Simulation summary

β-Si3N4(0001) functionalized with NH2 at 6.0/nm² and NH at 6.0/nm², band of the rock of CH3 bonded to O (4 modes per cell) at the reacting site after the step N-H* + Si(nPr)(OMe)3 → N-Si(nPr)(OMe)2* + MeOH, 1.5 nm² per periodic cell; rev-vdW-DF2 (remark: not checked against measurements; the product may have lower forms); infrared intensity (per cell, field normal to the surface) 8.1 km/mol
a-SiO2 (4.1 OH/nm²), band of the symmetric Si-C stretch of CH3 bonded to Si (mixed with the motion of the slab's own bonds; one mode per cell) at the reacting site after the step O-H* + SiMe3(OEt) → O-SiMe2(OEt)* + CH4, 1.5 nm² per periodic cell; PBEsol (remark: one small patch, and a learned potential made the glass; the product may have lower forms); mean length of the stretching bonds 1.851 Å
amorphous In-Ga oxide (In:Ga = 2:1), O atom (of a hydroxyl; neighbours Ga at 2.04 Å (which has 6 O), In at 2.32 Å (5 O), In at 2.39 Å (6 O); H at 0.971 Å; 0.97 Å from the defect) at interstitial H (charge +1; as a hydroxyl; nearest metals Ga at 2.4 Å, In at 2.6 Å, Ga at 2.9 Å, In at 2.9 Å and In at 3.1 Å), 1 eV broadening, energy scale calibrated to ZnO's measured peak; r²SCAN with half a core hole (remark: not checked against measurements; a learned potential made the glass); peak cross-section of the O K-edge absorption (1st of 3 peaks) 1.13 Mb; peak cross-section of the O K-edge absorption (2nd of 3 peaks) 0.96 Mb; peak cross-section of the O K-edge absorption (3rd of 3 peaks) 0.94 Mb
TaSi2 (P6222), C40 structure, uniaxial tension along [2-1-10], all other stress components relaxed; RPBE; true tensile stress (at 15% tensile strain) 26.0 GPa; true tensile stress (at 17.5% tensile strain) 26.6 GPa; true tensile stress (at 20% tensile strain) 26.4 GPa; true tensile stress (at 22.5% tensile strain) 25.7 GPa
SiH3-SiH3/HF2⁻ etch reaction (silicon cluster model, Si-Si bond breaking, aqueous), 2 extra explicit H2O, [etchant] = 1 M, associative pathway; DLPNO-CCSD(T)/CBS//B3LYP-D4 plus ωB97M-V/SMD solvation (remark: this method missed its lab check; no saddle was found, so a constrained structure stands in for it); Gibbs energy of the second transition state relative to the separated reactants (Si-Si breaks, 25 °C) 95.3 kJ/mol
gallium zinc oxide (amorphous, 5 Ga per 1 Zn), O atom (bonded to 3 Ga; 3.76 Å from the defect) at interstitial H (charge +1; as a hydroxyl; nearest metals Ga at 2.4 Å, Ga at 2.5 Å, Ga at 2.5 Å, Zn at 3.0 Å and Ga at 3.1 Å); r2SCAN (remark: such values missed their lab check; a learned potential made the glass); quadrupole coupling C_Q of ¹⁷O 6.23 MHz; field-gradient asymmetry η 0.29
gaseous SnCl2(OEt), name: dichloro(ethoxo)tin; CCSD(T)//ωB97X-D3(BJ) (remark: not checked against measurements); vertical ionization energy 9.02 eV; vertical electron affinity 3.00 eV; adiabatic electron affinity 3.86 eV; anion vertical detachment energy 4.48 eV
HfZrO4 (Pc), Ga on Hf's site next to Sc on Hf's site, polar orthorhombic phase, Hf and Zr in alternate (001) planes, charge -1, spin 1/2, about C1 symmetry, nucleus: Hf with 7 O at 2.03 to 2.26 Å, 3.75 Å from the atom with the most spin; HSE06 (remark: this charge is never the stable one; the isotropic part lacks core polarization); principal ¹⁷⁷Hf hyperfine value (smallest in size) -3.15 MHz; principal ¹⁷⁷Hf hyperfine value (middle in size) -3.42 MHz; principal ¹⁷⁷Hf hyperfine value (largest in size) -3.48 MHz
amorphous In-Ga-Zn-O (In:Ga:Zn = 10:1:1), O atom (bonded to 4 In; 3.97 Å from the defect) at interstitial H (charge -1; as H on metal; nearest metals In at 1.8 Å, Zn at 2.2 Å, In at 2.8 Å, In at 3.2 Å and In at 3.2 Å); LAK on r²SCAN geometries (remark: such values missed their lab check; a learned potential made the glass; usually not the lowest form at this charge; includes a lasting rearrangement of the glass); quadrupole coupling C_Q of ¹⁷O -2.07 MHz
initially adsorbate-free p(2×2) asymmetric-dimer Si(100) slab with Cl added at an areal density of 10.2 nm⁻², one impact of a neutral 15 eV Ar atom, incident along the surface normal, on a trajectory passing 1.55 Å from the Cl atom 0.7 Å below the top and 1.81 Å from the Cl atom 1.9 Å below the top, substrate at 0 K; r²SCAN+rVV10 on r²SCAN geometries (remark: not checked against measurements; one trajectory, not a mean); lasting energy change (of the relaxed slab and whatever left it, at rest, over the untouched slab and the free projectile) 1.70 eV
(0001) face of bare ruthenium, ordered monolayer of the alcohol C10H5F17O (R-OH → RO* + ½ H2, R = 1H,1H,2H,2H-perfluorodecyl), 2.27 molecules per square nanometre, with 1 in the computational cell; optB88-vdW on rev-vdW-DF2 geometries (remark: not checked against measurements); reaction energy per molecule (from the uncoated surface and the gas, negative if favourable) -1.74 eV
a-InGaZnO4 (6.9 OH/nm²), band of the bend of OH bonded to two Zn (one mode per cell) at the reacting site before the step O-H* + SiH3(NiPr2) → O-SiH3* + HNiPr2, 1.2 nm² per periodic cell; rev-vdW-DF2 (remark: not checked against measurements; one small patch, and a learned potential made the glass); infrared intensity (per cell, field normal to the surface) 0.5 km/mol
gaseous TeH(SMe), name: hydrido(methanethiolato)tellurium; binary-encounter-Bethe (BEB) theory on G0W0 levels//ωB97X-D3(BJ) (remark: not checked against measurements); total electron-impact ionization cross section at 10 eV 0.609 Å²; total electron-impact ionization cross section at 12 eV 1.77 Å²; total electron-impact ionization cross section at 15 eV 3.82 Å²; total electron-impact ionization cross section at 20 eV 7.03 Å²; total electron-impact ionization cross section at 30 eV 11.0 Å²; total electron-impact ionization cross section at 50 eV 13.3 Å²
reaction Ni(dmap)2* → Ni(dmap)* + dmap* on Al/Ni-terminated NiAl(110) precovered with 1.2 dmap per nm², 1.64 nm² cell, dmap: 1-dimethylamino-2-propoxide; optB88-vdW//rev-vdW-DF2 (remark: the same calculation in rev-vdW-DF2 missed its lab check on clean surfaces' barriers; the layer has a lower arrangement that the search missed; the search may have missed a lower arrangement of the layer; DFT didn't follow the whole path); activation barrier from the adsorbed reactant 0.20 eV
O vacancy near the HfO2/SiO2/Si0.75Ge0.25(001) interface (Si0.75Ge0.25 strained to Si), interface 1 (upper Si0.75Ge0.25(001) against SiO2) + 2.5 Å into a-SiO2, site with 2 bonded Si; HSE06 (remark: one site in one model; one charge is only metastable; this method missed its lab check; includes rebonding); mass-weighted displacement ΔQ between the charge states (+1/0) 15.4 amu^½ Å
gas-phase dissociative ionization e⁻ + TeCl(NHtBu) → TeCl + NHtBu⁺ (rearranged) + 2 e⁻; r²SCAN-D4//ωB97X-D3(BJ) (remark: not checked against measurements); thermochemical threshold energy at 0 K 7.14 eV
amorphous In-Ga-Zn-O (In:Ga:Zn = 2:1:3), Zn atom (bonded to 4 O; 2.32 Å from the defect) at interstitial H (charge -1; as a hydroxyl; nearest metals Zn at 2.3 Å, In at 2.5 Å, Zn at 2.6 Å, In at 2.8 Å and In at 2.8 Å); r2SCAN (remark: such values missed their lab check; a learned potential made the glass; it may ionize in a larger cell; metals trap two of the electrons, and in HSE06 such forms are almost never as stable as charge +1); quadrupole coupling C_Q of ⁶⁷Zn -19.9 MHz; field-gradient asymmetry η 0.67
H at an O vacancy site in amorphous In Sn oxide with In and Sn in the atomic ratio 1:1, q = -1, H–In = 1.86 Å, H–Sn = 1.91 Å, nearest O at 2.60 Å from H; r2SCAN (remark: a learned potential made the glass; this method's wavenumbers just missed their lab check); highest harmonic wavenumber of H 1508 cm-1; Bader charge of H -0.44 e
the gas-phase silylation CoCl2 + SiH2Cl2 → Co(SiHCl2)Cl + HCl; ωB97X-D3(BJ) (remark: a ground state's spin is unsure; an atom bridges the metal and another atom in the product); Co-Si distance (new bond in the first product) 2.33 Å; Co-Si Mayer bond order (new bond in the first product) 0.85; Hirshfeld charge on the Co in the first product 0.34 e
interstitial oxygen at the asymmetric 35.4° Σ27 grain boundary (1 -4 1)/(-11 -4 5) in face-centred cubic iridium, MLIP stability rank 88/123 (rank 1 most stable), solute coverage 1.06 atoms/nm²; PBEsol (remark: not checked against measurements); segregation energy from its most stable site in bulk Ir (negative if bound) -0.26 eV
Si–N hydrolysis at SiF2-NH in cyclic SiF2NH(SiH2NH) (silicon nitride cluster model, aq, H3PO4-assisted), 3 extra explicit H2O, [etchant] = 1 M, associative pathway; r²SCAN-D4/SMD//B3LYP-D4 (remark: this method missed its lab check); Gibbs energy of the product complex relative to the separated reactants (25 °C) -115.4 kJ/mol
gaseous GaBr, name: gallium monobromide; binary-encounter-Bethe (BEB) theory on G0W0 levels//ωB97X-D3(BJ) (remark: not checked against measurements); electron energy at the peak of the ionization cross section 59 eV
α-Fe2O3 (01-12), clean surface, reaction Fe* + Hhfac(g) → Fe(hfac)* + H* (on O) at a top Fe atom (originally bonded to 5 O), 1.35 nm² slab cell; RPBE//r²SCAN+rVV10 (remark: not checked against measurements); reaction energy of the ligand's uptake -0.39 eV
Ti5Si3 (P63/mcm), exchange of a host Si atom with a neighboring Si vacancy, jump vector (0.39, 0.61, 0) in fractional coordinates, jump length 3.97 Å; r²SCAN + a wind-force scattering model (remark: this method missed its lab check; may be far off, as the crystal has few carriers; not relaxed in its magnetic state; another atom leaves its site on the way; its sign is often wrong in transition metals); electron-wind coefficient K, the wind's effective charge times the resistivity (negative if pushed along the electron flow) (current along the jump) 68 μΩ cm
amorphous In-Ga-Zn oxide (In:Ga:Zn = 1:3:6), O atom (bonded to 1 Ga and 2 Zn; 3.53 Å from the defect) at an O vacancy holding one H (charge -1; as H on metal; the missing O was bonded to 1 Ga and 3 Zn; nearest metals Zn at 1.9 Å, Zn at 2.0 Å, Ga at 2.1 Å, Zn at 2.7 Å and Ga at 2.8 Å); r2SCAN (remark: not checked against measurements; a learned potential made the glass; metals trap two of the electrons, and in HSE06 such forms are almost never as stable as charge +1; without the cell's charged background, about 0.2 eV higher per unit of positive charge; with the core hole its sign may differ); initial-state O 1s binding-energy shift (relative to its element's mean in the defect-free film) -0.07 eV; initial-state O 1s binding-energy shift (relative to the same atom without the defect) -0.27 eV
Rh(CH2CHCH2)(CO)2* → Rh(CH2CHCH2)(CO)* + CO* on NH-precovered Rh(211) (7.5 NH/nm²), slab cell with a surface area of 1.07 nm²; optB88-vdW//rev-vdW-DF2 (remark: the same calculation in rev-vdW-DF2 missed its lab check on clean surfaces' barriers; the layer rearranges into a higher form than its reference, and a lower one may exist; an earlier saddle may be higher); activation barrier from the adsorbed reactant 0.12 eV; energy of the transition state relative to the gas-phase reactant -2.03 eV; energy of the transition state less that on the clean surface, both relative to the gas 2.08 eV
CH2N* → HCN* + H* on Si-terminated Mo3Si(110) with 17.7 Si/nm² preadsorbed, slab cell with a surface area of 1.35 nm²; harmonic transition-state theory on optB88-vdW//rev-vdW-DF2 (remark: the same calculation in rev-vdW-DF2 missed its lab check on clean surfaces' barriers; the surface itself rearranges; the layer rearranges into a lower form than its reference; the search may have missed a lower arrangement of the layer); log10 of the backward rate constant in s⁻¹ (300 °C, per site at unit coverages) 5.1
bixbyite In2O3 (Ia-3), gallium substituting for indium next to interstitial oxygen (Ga_{In}–O_{i}), charge +1, spin 1/2, on the In site with 6 O at a mean 2.19 Å, about C1 symmetry, nucleus: In with 6 O at 2.09 to 2.23 Å, 3.17 Å from the atom with the most spin; PBEsol on HSE06 geometries; quadrupole coupling eQVzz/h of ¹¹⁵In 167 MHz; net spin on the atom (in its Voronoi cell) 0.000 electrons
polar orthorhombic (Pca21) Hf0.25Zr0.75O2 with Gd on 6.25% of the cation sites and compensating vacancies on 1.56% of the O sites, stress-free, one quasi-random Zr23Hf7Gd2O63 cell, uniform polarization reversal with the polar and spacer layers swapping roles; LDA (remark: the same calculation in r2SCAN+rVV10 missed its lab check; real films switch at far lower fields); intrinsic coercive field from the path's steepest slope (forward) 7.9 MV/cm; intrinsic coercive field from the path's steepest slope (backward) 5.8 MV/cm
Si DB (N_3 back-bonds) with added S, Si3N4 on polar GaN, near-interface, 1.0 Å into amorphous Si3N4 from interface 2 (N face, (000-1), of GaN); HSE06 (remark: one site in one model; the site was built around H, so may be tight; a lower structure may be missing; the passivant also bonds to other atoms; its rebonding leaves an atom further out short of a bond; not checked against measurements); passivation reaction energy (negative if exothermic) exchanging atoms with orthorhombic S8 (Fermi level at mid-gap of GaN) 0.33 eV; passivation reaction energy (negative if exothermic) from H2S, releasing H2 (Fermi level at mid-gap of GaN) 0.75 eV
aqueous conversion of [In(C6H6O7)(H2O)4]⁺ (pentagonal bipyramidal, singlet, ligand bound by 1 alcohol OH and 2 carboxyl O, protonated at carboxyl O and coordinated alcohol O) to [In(C6H6O7)(H2O)4]⁺ (octahedral, singlet, ligand bound by 1 alcohol O and 1 carboxyl O, protonated at carboxyl O ×2), ligand, in any protonation state: citrate; ωB97M-V/SMD//B3LYP-D4 with no outer waters (remark: not checked against measurements); standard Gibbs energy change at 25 °C -10.2 kJ/mol
amorphous In-Ga-Zn-O (In:Ga:Zn = 1:2:1), O atom (bonded to 1 In and 2 Ga; 3.27 Å from the defect) at an O vacancy with one H 3.9 Å away (charge -1; as H on metal; the missing O was bonded to 2 Ga and 1 Zn; the metals nearest to the vacant site are Ga at 1.3 Å, Ga at 2.1 Å, In at 2.1 Å, Ga at 3.3 Å and Ga at 3.4 Å); r2SCAN (remark: such values missed their lab check; a learned potential made the glass; metals trap two of the electrons, and in HSE06 such forms are almost never as stable as charge +1); quadrupole coupling C_Q of ¹⁷O 6.29 MHz; field-gradient asymmetry η 0.43